* low-density a-InGaZnO4 model with ρ = 5.53 g·cm⁻³, O atom (bonded to 3 In and 1 Zn; 3.68 Å from the defect) at interstitial H (charge -1; as a hydroxyl; nearest metals Ga at 2.4 Å, In at 2.6 Å, In at 2.8 Å, Ga at 2.8 Å and In at 2.8 Å): DFT (r2SCAN) (remark: not checked against measurements; a learned potential made the glass; the structure isn't a minimum in HSE06; metals trap two of the electrons, and in HSE06 such forms are almost never as stable as charge +1; includes a lasting rearrangement of the glass; without the cell's charged background, about 0.2 eV higher per unit of positive charge; with the core hole its sign may differ) O 1s binding energy shift in the initial-state approximation, relative to the O mean in the pristine film -0.36 eV, initial-state contribution to the O 1s binding energy shift, referenced to the same atom with no defect present 0.00 eV
* clean W(110), H2O adsorbed on a full inhibitor layer of acetylacetone (enol) (bound by Hacac → C5H7O2* + ½ H2; 2.7 per nm²), in-plane cell area 1.48 nm²: r²SCAN+rVV10 (remark: this method missed its lab check on layers' densities and losses) energy of molecular adsorption, with negative values meaning bound -0.41 eV
* amorphous HfO2 with 6.7 OH per nm², reaction O-H* + HfCp2Me2 → O-Hf(C5H5)2Me* + CH4 (HfCp2Me2 = bis(cyclopentadienyl)dimethylhafnium) at a full inhibitor layer of aniline (bound by aniline + OH* → C6H6N* + H2O; 4.2 per nm²), less one molecule per cell,, 1.19 nm² cell: r²SCAN+rVV10 (remark: not checked against measurements; a surface atom is drawn up, over an unknown barrier; one patch of a glass that a learned potential made) reaction energy from the separated reactants to the adsorbed products -0.47 eV, reaction energy to the fully separated products, referenced to the separated reactants -0.56 eV
* Mo substituting for Al at the Σ3 (112)[1-10] symmetric tilt grain boundary in RuAl with the CsCl structure, 0.87 nm² per solute atom: RPBE (remark: not checked against measurements) ΔE_seg for the lowest-energy segregation site, bulk RuAl substitutional reference (negative = attractive) -0.47 eV
* gaseous AlCl(NEtMe), name: chloro(ethylmethylamido)aluminium: B2GP-PLYP-D3(BJ)//ωB97X-D3(BJ) (remark: not checked against measurements) IP_vert 7.81 eV, adiabatic ionization energy (rearranged cation) 6.60 eV, EA_vert 1.05 eV, adiabatic EA 1.66 eV, VDE of the anion 2.10 eV
* •Si≡Si3 defect near the HfO2/Si(001) interface, 0.6 Å into the Si from interface 1, the upper (001) face of Si against HfO2, total charge 0, reaction: among the atoms of Si• + HF, a step that breaks Si-Si, Hf-F and O-H and forms Si-F, Si-H and O-Hf: LC-ωPBE (remark: one path at one site in one model; an end point may not be fully relaxed; the path dips below its end; not checked against measurements) ΔE_rxn -0.12 eV
* NF3(ads) on β-Si3N4(0001), surface termination 6.0 NH2/nm² + 6.0 NH/nm², molecular adsorbate, areal density 0.67 nm⁻²: rev-vdW-DF2//r²SCAN+rVV10 (remark: not checked against measurements) electronic adsorption energy ΔE_ads, exothermic negative -0.20 eV
* a 5-layer stack of WSe2 in AbA BaB AcA CaC AcA stacking, sites lettered from the bottom, anions in capitals: rev-vdW-DF2 with spin-orbit coupling (remark: not checked against measurements) valence-band maximum (VBM) at Γ vs. vacuum above the slab -5.049 eV, VBM weight on layer 1 from the bottom 2 %, VBM weight on layer 2 from the bottom 17 %, VBM weight on layer 3 from the bottom 39 %, VBM weight on layer 4 from the bottom 34 %, VBM weight on layer 5 from the bottom 8 %
* amorphous Ga-Zn-O with Ga:Zn = 2:1, O atom (neighbours Ga at 1.85 Å (which has 3 O), Ga at 1.86 Å (4 O), Zn at 1.90 Å (4 O); 2.89 Å from the defect) at an O vacancy (charge +1; the missing O was bonded to 2 Ga and 1 Zn; nearest metals Ga at 1.6 Å, Zn at 2.0 Å, Ga at 2.5 Å, Zn at 2.9 Å and Ga at 3.1 Å): DFT (r2SCAN) (remark: not checked against measurements; a learned potential made the glass; this form is never the stable one in HSE06) ¹⁷O Fermi contact term -43.3 MHz, smallest-magnitude principal value of the ¹⁷O hyperfine tensor -34.1 MHz, intermediate-magnitude principal value of the ¹⁷O hyperfine tensor -34.5 MHz, oxygen-17 principal hyperfine parameter A of largest magnitude -61.4 MHz
* La2C3 (I-43d, no. 220), r2SCAN-relaxed structure: r²SCAN + Boltzmann transport with a constant mean free path (remark: this method missed its lab check; the bands' parts of the mean Hall coefficient nearly cancel, so unequal scattering could change even its sign) initial slope dρ_H/dB of the ordinary Hall resistivity at 295 K (negative if electron-like) -3.14 ×10⁻¹⁰ m³/C
* amorphous In-Ga-Zn-O (In:Ga:Zn = 1:3:2), O atom (neighbours Ga at 1.82 Å (which has 4 O), Zn at 1.89 Å (4 O), Zn at 1.90 Å (4 O); 2.8 Å from the defect) at an O vacancy (charge +1; the missing O was bonded to 2 Ga and 2 Zn; nearest metals Zn at 1.6 Å, Ga at 1.8 Å, Ga at 2.3 Å, Zn at 2.4 Å and Ga at 3.4 Å): DFT (r2SCAN) (remark: not checked against measurements; a learned potential made the glass; this form is never the stable one in HSE06) ¹⁷O Fermi contact term -39.9 MHz, smallest-magnitude principal value of the ¹⁷O hyperfine tensor -28.5 MHz, intermediate-magnitude principal value of the ¹⁷O hyperfine tensor -28.7 MHz, oxygen-17 principal hyperfine parameter A of largest magnitude -62.5 MHz
* nitrided SiO2 film on a 4H-SiC(11-20) substrate, mean line of the regular C atoms inside the 4H-SiC in a stack: HSE06 ΔSCF (remark: one small model of the interface) binding energy of the carbon 1s core level from the top of the 4H-SiC valence band, calibrated using one experimental line 281.51 eV
* dried a-SiO2 with strained, exposed Si atoms and 1.4 free OH groups per nm², surface Si atom (bonded to 4 O, and to S of the adsorbate; 1.5 Å below the adsorbate-free surface's top heavy atom) beside intact adsorbed PhSH, adsorbate coverage of 0.69 per nm²: PBEsol ΔSCF on r²SCAN+rVV10 geometries (remark: its lab check passed, but had no case like this; one small patch, and a learned potential made the glass; the surface is metastable, as it has a lower form) silicon 2p3/2 ionisation energy referred to the adsorbate-free surface's vacuum level after calibration against a single measured line 108.95 eV, Si 2p3/2 relative binding energy (substrate line set to zero) 0.38 eV
* phi-In2Ag, r2SCAN-relaxed structure: LAK + Boltzmann transport with a constant mean free path (remark: the same calculation in r2SCAN missed its lab check; the mean Hall coefficient's sign depends on the scattering that is assumed) ordinary low-field Hall coefficient RH for B ∥ a at 295 K (negative for electrons) 0.935 ×10⁻¹⁰ m³/C, ordinary weak-field Hall coefficient at 295 K with the field along the c axis (negative for electron-like carriers) -0.261 ×10⁻¹⁰ m³/C, ordinary Hall effect (OHE) coefficient averaged over orientations at 295 K (weak field, negative for electrons) 0.536 ×10⁻¹⁰ m³/C
* the gas-phase dissociative electron attachment e⁻ + Si(nPr)(OMe) → Si(nPr)⁻ + OCH3: CCSD(T)//ωB97X-D3(BJ) (remark: not checked against measurements) Eth (thermochemical, 0 K) 3.83 eV
* reaction Ti(CH3CH(CH3)O)N* → TiN* + CH3CH(CH3)O* on N/Ti-terminated TiN(100): RPBE//rev-vdW-DF2 (remark: this method puts whole depositions too far uphill) energy change of the surface reaction, each species adsorbed on its own 1.06 eV
* (10-10) surface of AlN with one NH2 group bound to each outermost aluminum atom and one hydrogen atom to each outermost nitrogen atom, Hf atom (in Cl3Hf; bonded to 3 Cl, and to 2 N of the surface) of the adsorbed product of the step N-H* + HfCl4 → N-HfCl3* + HCl, adsorbate coverage of 1.08 per nm²: HSE06 ΔSCF on r²SCAN+rVV10 geometries (remark: its lab check passed, but had no case like this; its calibration, in a metal, may not carry over; the product may have lower forms; less sure for a transition metal in a compound) hafnium 4f7/2 ionisation energy referred to the adsorbate-free surface's vacuum level after calibration against a single measured line 20.54 eV
* reaction Ru(Me-amd)2(CO)2* + H* → Ru(Me-amd)(CO)2* + HMe-amd* on Ru(0001), HMe-amd: N,N'-dimethylacetamidine, Me-amd: N,N'-dimethylacetamidinate: RPBE//rev-vdW-DF2 (remark: this method puts whole depositions too far uphill) energy change of the surface reaction, each species adsorbed on its own -0.96 eV
* gaseous Au(NH3), name: amminegold: binary-encounter-Bethe (BEB) theory on Hartree-Fock orbitals with an ωB97M-V threshold (remark: not checked against measurements; Hartree-Fock's electronic state may differ from DFT's) electron-impact TICS at 50 eV 9.58 Å², electron-impact TICS at 70 eV 9.96 Å², electron-impact TICS at 100 eV 9.69 Å², electron-impact TICS at 200 eV 7.83 Å², electron-impact TICS at 500 eV 4.71 Å², electron-impact TICS at 1000 eV 2.89 Å²
* Si(100)-(2×1):H,NH2 with one of each on every dimer and all NH2 along the same edge of the row, surface N atom (bonded to 3 H and Si; donating an H bond to Cl, donating an H bond to N; level with the adsorbate-free surface's top heavy atom) beside reacted HCl (split into Cl (with no bond to the surface) and H (on N)), adsorbate coverage of 0.85 per nm²: r²SCAN+rVV10 (remark: other products may be lower) smallest bonded N–H distance 1.02 Å, d_max(N–H) 1.07 Å, r(N-Si) 1.87 Å, H···N hydrogen-bond length (as donor) 2.17 Å, H···Cl hydrogen-bond length (as donor) 1.92 Å
* gas-phase reaction SiH3(OH) → SiH2 + H2O: r²SCAN-D4//PBE0-D3(BJ) (remark: not checked against measurements; the saddle lies below the separated products) single-step enthalpy barrier at 298 K 313.6 kJ mol⁻¹
* gas-phase reaction Rh(EtCp)(CO)2 + H2 → RhH(CO)2 + EtCpH: ωB97M-V//PBE0-D3(BJ) (remark: not checked against measurements; the saddle lies below the separated products; oxidative addition wasn't searched) ΔH‡ (298 K), one step, relative to separated reactants 156.3 kJ mol⁻¹, Δ‡G (one step, 298 K, 1 bar, from separated reactants) 190 kJ mol⁻¹, Δ‡G (one step, 500 K, 1 bar, from separated reactants) 214 kJ mol⁻¹, Δ‡G (one step, 700 K, 1 bar, from separated reactants) 240 kJ mol⁻¹
* GeAsSe (Pnna), interstitial P: r²SCAN+rVV10 with HSE06 band edges (remark: a lower state may be missing; the guest may have taken a host atom's site; a charge may not be stable; a further charge may be stable) most positive stable charge state 3 e
* oxygen vacancy in amorphous In–Ga–Zn–O (In:Ga:Zn = 3:2:1), O–(2 In, 1 Zn) sites, mean value: DFT (r2SCAN) (remark: a learned potential made the glass; not checked against measurements) energy relative to the mean O site, charge state +2 0.08 eV
* polar Pca2₁ phase of Hf0.5Zr0.5O2 with 12.5 cat.% Nb and N on 6.25% of anion sites, fully relaxed, single Hf14Zr14Nb4O60N4 SQS: r²SCAN+rVV10 ρ 8.058 g cm⁻³, effective polar phonon frequency 308 1/cm
* polar orthorhombic ZrO2 (space group 29) with cation-site In at 6.25% and compensating O vacancies on 1.56% of the O sublattice, at zero stress, single quasirandom Zr30In2O63 supercell without domain walls, tensor axes: 1 long axis, 3 along P (P = 0 in fluorite): DFT (r2SCAN) (remark: not checked against measurements) elastic stiffness coefficient c11 (Voigt notation) 339 GPa, elastic stiffness coefficient c22 (Voigt notation) 377 GPa, elastic stiffness coefficient c33 (Voigt notation) 380 GPa, elastic stiffness coefficient c23 (Voigt notation) 128 GPa, elastic stiffness coefficient c13 (Voigt notation) 104 GPa, elastic stiffness coefficient c12 (Voigt notation) 135 GPa
* the first intermediate in the aqueous cleavage of the Ga-As bond of Ga(OH)2(H2O)-AsH2 (a cluster model of GaAs) by HBr, 3 further explicit waters, etchant at 1 mol/L, its parts already together, a path on which the metal first binds the new group; at this point: with the bond whole and a new group other than water on the metal: ωB97M-V/SMD//B3LYP-D4 Ga–As(leaving group) Wiberg bond index 0.97, net atomic charge of the gallium centre from intrinsic atomic orbitals 0.85 e, IAO atomic charge on the departing As atom -0.10 e, Wiberg bond index of the newly formed Ga–Br bond 0.84
* H2O2 adsorbed on a free monolayer of h-BN, coverage 0.74 per nm², intact: r²SCAN+rVV10 energy cost of deforming the surface to its adsorbed geometry 0.01 eV, molecular deformation energy on adsorption 0.00 eV, adsorbate-surface interaction energy E_int at the adsorbed geometry -0.24 eV, Ec^nl contribution to E_ads -0.10 eV, zero-point energy change upon adsorption (ΔZPE) 0.03 eV, highest-frequency harmonic mode of the adsorbate 3746 1/cm
* the gas-phase dissociative electron attachment e⁻ + GaH3(PMe3) → GaH3⁻ + PMe3: r²SCAN-D4//ωB97X-D3(BJ) (remark: not checked against measurements) Eth (thermochemical, 0 K) 0.69 eV
* Ta (Im-3m, no. 229), stretched along [111], otherwise unconstrained: DFT (r2SCAN) (remark: the structure may change to another form before the highest stress) frequency of the softest non-translational phonon mode in a small supercell under 20% tensile strain (negative values denote imaginary modes) -0.24 THz
* amorphous WO3 with an OH density of 4.1 nm⁻², as a model of native W oxide, H2O adsorbed on a full inhibitor layer of butanethiol (bound by BuSH + OH* → C4H9S* + H2O; 4.1 per nm²), 1.46 nm² slab cell, gas phase at 10 Pa: transition-state theory on rev-vdW-DF2//r²SCAN+rVV10 (remark: r2SCAN+rVV10 missed its lab check on layers' densities and losses; one patch of a glass that a learned potential made) log10 of the equilibrium fractional coverage of the molecular (non-dissociated) precursor state at 250 °C, ignoring its reactions -6.5
* the gas-phase dissociation ScCl2(SMe)⁻ → ScCl(SMe)⁻ + Cl: ωB97M-V//ωB97X-D3(BJ) (remark: not checked against measurements) E_diss at 0 K 5.64 eV